DFT results

Calculations on hexagonal Sc₁₀Si₃Sb₃ in P6̄2m with r2SCAN yield a volume per atom of 21 Å³/atom.